DFT results

With GGA-PBEsol, we obtain for Pb<sub>3</sub>Ge<sub>11</sub> (R3m) a bulk modulus of 53 GPa. Calculations on HfNbFe (Imma) with HSE yield a bulk modulus of 180 GPa. With GGA-PBEsol, we obtain for Fe<sub>10</sub>SiGe (C2/m) a bulk modulus of 224 GPa. Calculations on Cd<sub>2</sub>Zn<sub>2</sub>S<sub>3</sub>Se (R3m) with PET-OMat-S+D3(BJ) (machine-learned potential) yield a bulk modulus of 62 GPa. With PET-OMat-S (machine-learned potential), we obtain for ScNb<sub>2</sub>Mg (P4/mmm) a bulk modulus of 94 GPa. With PET-MAD-S 1.6 (machine-learned potential), we obtain for Pb<sub>4</sub>P<sub>2</sub>IBr (P2/m) a bulk modulus of 38 GPa. With SevenNet-0 (machine-learned potential), we obtain for Ag<sub>3</sub>Al<sub>2</sub>GaSe<sub>6</sub> (C2) a bulk modulus of 48 GPa. Calculations on InScO<sub>3</sub> (P6<sub>3</sub>/mmc) with GGA-PBEsol yield a bulk modulus of 165 GPa. Calculations on CdIn<sub>2</sub>PbCl<sub>6</sub> (R3) with GGA-PBEsol yield a bulk modulus of 24 GPa. Calculations on Mg<sub>2</sub>CdHgZnSe<sub>5</sub> (Cm) with GGA-PBEsol yield a bulk modulus of 52 GPa. Calculations on TaHf<sub>2</sub>Mo<sub>3</sub>Al<sub>2</sub> (C2) with SevenNet-l3i5 (machine-learned potential) yield a bulk modulus of 164 GPa. With r²SCAN, we obtain for CoCuGa<sub>2</sub> (I-4m2) a bulk modulus of 158 GPa. Calculations on Ga4N3P (Cm) with PET-OMAD-S (machine-learned potential) yield a bulk modulus of 138 GPa. With GGA-PBEsol, we obtain for TaTi<sub>3</sub>CN (Imm2) a bulk modulus of 199 GPa. Calculations on GaAlAsSb (P3m1) with GGA-PBEsol yield a bulk modulus of 61 GPa. Calculations on Sr2MnSO6 (Fm-3m) with PET-OMat-S (machine-learned potential) (remark: not the ground state) yield a bulk modulus of 141 GPa. Calculations on CoAl<sub>5</sub> (Pmmm) with HSE yield a bulk modulus of 113 GPa. With HSE, we obtain for BaCaZn<sub>2</sub>Cd<sub>2</sub> (P-3m1) a bulk modulus of 31 GPa. With MACE-MPA-0 (machine-learned potential), we obtain for Ta<sub>4</sub>Mo<sub>5</sub> (P-3m1) a bulk modulus of 287 GPa. Calculations on HfAuNiZn (F-43m) with PET-OMat-S (machine-learned potential) yield a bulk modulus of 146 GPa. With GGA-PBEsol, we obtain for CuHg2GaSe2S2 (P1) a bulk modulus of 65 GPa. With HSEsol, we obtain for Mo<sub>2</sub>Pt<sub>3</sub>Ni (P-6m2) a bulk modulus of 290 GPa. Calculations on CaLaRuCu (Amm2) with HSE yield a bulk modulus of 54 GPa. With HISS, we obtain for HfZrZn<sub>2</sub> (P4/mmm) a bulk modulus of 119 GPa. With SevenNet-l3i5 (machine-learned potential), we obtain for WSiC<sub>2</sub> (P6<sub>3</sub>mc) a bulk modulus of 272 GPa. With GGA-PBEsol, we obtain for BaSWO<sub>6</sub> (P3) a bulk modulus of 47 GPa. With GGA-PBEsol, we obtain for TiRu<sub>3</sub>Al<sub>2</sub> (Cmmm) a bulk modulus of 225 GPa. With SevenNet-l3i5 (machine-learned potential), we obtain for YNiSi (P-6m2) (remark: doubtful: it relaxed to a cell whose proportions differ from the given one's by over 8%) a bulk modulus of 100 GPa. Calculations on In<sub>2</sub>CdF<sub>4</sub> (I4/mmm) with rVV10 yield a bulk modulus of 35 GPa. With SevenNet-l3i5 (machine-learned potential), we obtain for PbCd<sub>5</sub>Se<sub>6</sub> (C2/m) a bulk modulus of 57 GPa. With PET-OMat-S (machine-learned potential), we obtain for Rh<sub>3</sub>PdGa<sub>2</sub> (P-3m1) a bulk modulus of 185 GPa. Calculations on In4RhCu (I422) with MACE-MPA-0 (machine-learned potential) yield a bulk modulus of 74 GPa.